Calculated properties

crystal & space group & case & theory & remark & result \\
\hline
Br₂Cl₄Cs₂Se & I4/mmm & -1.5% equibiaxial strain in (001) & PET-OMat-S (machine-learned potential) & - & strain energy per atom 0.825 meV/atom; average of the two in-plane principal stresses (tension taken as positive) -0.255 GPa \\
TiAgB & Cmcm & -1.2% biaxial strain in the (100) plane & TM & doubtful & strain energy per atom 3.027 meV/atom \\
Bi₄GeTe₇ & P3̄m1 & uniaxially strained by -1.6% along [112̄0] & rVV10 & - & strain energy per atom 1.376 meV/atom; uniaxial stress (tension positive) -0.795 GPa \\
B1 niobium(IV) carbide & - & +1.8% [110]/[001] shear strain & MEAM (force field) & - & strain energy per atom 2.073 meV/atom; shear component of the stress tensor 3.108 GPa \\
SiGe & R-3m & +3% biaxial strain in the (11-20) plane & WC & - & strain energy per atom 20.88 meV/atom; average of the two in-plane principal stresses (tension taken as positive) 4.900 GPa \\
zinc titanium nitride & I4̄2d & +2.25% [001]/[100] shear strain & r²SCAN & - & strain energy per atom 1.657 meV/atom; shear component of the stress tensor 1.976 GPa \\
aluminium phosphide & P4₂/mnm & uniaxially strained by -1.5% along [001] & r²SCAN & - & strain energy per atom 2.126 meV/atom; uniaxial stress (tension positive) -2.125 GPa \\
Li2O & Pnma & -2.4% biaxial strain in the (001) plane & vdW-DF3-opt1 & - & strain energy per atom 5.525 meV/atom; average of the two in-plane principal stresses (tension taken as positive) -4.981 GPa \\
CdHgZn2S4 & P-42m & +1.8% shear strain between [110] and [001] & Stillinger-Weber (force field) & - & strain energy per atom 0.589 meV/atom; shear component of the stress tensor 0.496 GPa \\
carborundum & P4₂/mnm & +0.8% equibiaxial strain in (001) & GGA-PBEsol & - & strain energy per atom 1.839 meV/atom; average of the two in-plane principal stresses (tension taken as positive) 3.631 GPa \\
ClH₆IO₂ & R3m & -1% equibiaxial strain in (0001) & rVV10 & - & strain energy per atom 0.244 meV/atom; average of the two in-plane principal stresses (tension taken as positive) -0.280 GPa \\
anti-ReO3 cuprous nitride & - & +1.5% equibiaxial strain in (001) & PET-OMat-S (machine-learned potential) & - & strain energy per atom 5.150 meV/atom; average of the two in-plane principal stresses (tension taken as positive) 3.833 GPa \\
BaCa2P2 & P-3m1 & -1.5% uniaxial strain along [11-20] & MACE-MPA-0 (machine-learned potential) & - & strain energy per atom 1.119 meV/atom; uniaxial stress (tension positive) -0.782 GPa \\
AlBN₂ & Pmc2₁ & +0.5% equibiaxial strain in (001) & CHGNet 0.3.0 (machine-learned potential) & - & strain energy per atom 0.575 meV/atom; average of the two in-plane principal stresses (tension taken as positive) 2.016 GPa \\
α-platinum(IV) oxide & P6₃mc & -2% equibiaxial strain in (0001) & r²SCAN+D3(BJ) & - & strain energy per atom 13.82 meV/atom; average of the two in-plane principal stresses (tension taken as positive) -9.277 GPa \\
AsSSn₂ & R3̄m & uniaxially strained by -3.6% along [112̄0] & HSE & doubtful & strain energy per atom 4.167 meV/atom \\
magnesium lanthanum titanium oxide MgLa₂TiO₆ & C2/m & uniaxially strained by +2.4% along [001] & GGA-PBEsol & - & strain energy per atom 5.619 meV/atom; uniaxial stress (tension positive) 6.307 GPa \\
rock-salt BaO & Fm-3m & +4.5% shear strain between [001] and [110] & LDA & - & strain energy per atom 4.568 meV/atom; shear component of the stress tensor 1.598 GPa \\
CsKPdGe2 & P-6m2 & +2% biaxial strain in the (10-10) plane, other dimensions held & B3LYP & - & strain energy per atom 7.303 meV/atom; average of the two in-plane principal stresses (tension taken as positive) 1.210 GPa \\
scandium gallium aluminum nitride ScGaAl₂N₄ & P4̄2m & -4.5% strain along [001], no Poisson relaxation & MACE-MPA-0 (machine-learned potential) & - & strain energy per atom 19.23 meV/atom; uniaxial stress (tension positive) -11.32 GPa \\
GaAs & P42/mnm & +2.4% biaxial strain in the (001) plane & LDA & - & strain energy per atom 10.84 meV/atom; average of the two in-plane principal stresses (tension taken as positive) 3.010 GPa \\
elemental silicon & Ia3̄ & +0.5% equibiaxial strain in (111) & r²SCAN & - & strain energy per atom 0.611 meV/atom; average of the two in-plane principal stresses (tension taken as positive) 1.077 GPa \\
Ag₂Ga₂SSe₃ & C2 & -0.8% equibiaxial strain in (001) & r²SCAN & - & strain energy per atom 0.685 meV/atom; average of the two in-plane principal stresses (tension taken as positive) -0.572 GPa \\
aluminum bismuth selenide AlBiSe & P2₁/m & uniaxially strained by +1.2% along [010] & r²SCAN+D3(BJ) & - & strain energy per atom 0.848 meV/atom; uniaxial stress (tension positive) 0.763 GPa \\
AlN & Fm-3m & +0.5% biaxial strain in the (001) plane & r²SCAN & - & strain energy per atom 0.597 meV/atom; average of the two in-plane principal stresses (tension taken as positive) 2.519 GPa \\
cooperite (platinum monosulfide) & - & -1.6% equibiaxial strain in (110) & SCAN+rVV10 & - & strain energy per atom 4.742 meV/atom; average of the two in-plane principal stresses (tension taken as positive) -2.643 GPa \\
tetradymite (Bi₂STe₂) & R3̄m & uniaxially strained by -2% along [112̄0] & r²SCAN+rVV10 & - & strain energy per atom 2.569 meV/atom; uniaxial stress (tension positive) -1.302 GPa \\
La2GeMoO8 & I-4 & +2.4% biaxial strain in the (001) plane & GGA-PBEsol & - & strain energy per atom 10.45 meV/atom; average of the two in-plane principal stresses (tension taken as positive) 5.060 GPa \\
In3Al2N2P3 & R3m & +1.2% uniaxial strain along [1-100] & PET-OMAD-S (machine-learned potential) & - & strain energy per atom 0.924 meV/atom; uniaxial stress (tension positive) 1.283 GPa \\
Al3As2Sb & P3m1 & -1% biaxial strain in the (0001) plane & MS2 & - & strain energy per atom 2.438 meV/atom; average of the two in-plane principal stresses (tension taken as positive) -1.552 GPa \\
In4BAs2PSb2 & Cm & -1.6% biaxial strain in the (001) plane & r²SCAN+D3(BJ)-ATM & - & strain energy per atom 4.773 meV/atom; average of the two in-plane principal stresses (tension taken as positive) -1.831 GPa \\
S₃SeSn₂ & Ima2 & -2% equibiaxial strain in (001) & r²SCAN & - & strain energy per atom 6.042 meV/atom; average of the two in-plane principal stresses (tension taken as positive) -2.017 GPa \\